At the HISS + transition-state theory with a kT/h prefactor level, a Si dangling bond (backed by three Si, a centre of the Pb family) near the interface of SiO2 on Si0.75Ge0.25(110) coherently strained to Si (0.7 Å into the Si0.75Ge0.25 from interface 2, total charge 0, reaction: Si• + HF → Si-F + H) (remark: one path at one site in one model; the released atom ends up bonded, not free; not checked against measurements) shows a log10 of the zero-point-energy-corrected forward reaction frequency in Hz (s⁻¹) at 125 °C of 0.9, a log10 of the zero-point-energy-corrected forward reaction frequency in Hz (s⁻¹) at 400 °C of 6.0, a log10 of the ZPE-corrected reverse rate constant in s⁻¹ at 125 °C of -2.3 and a log10 of the ZPE-corrected reverse rate constant in s⁻¹ at 400 °C of 4.2.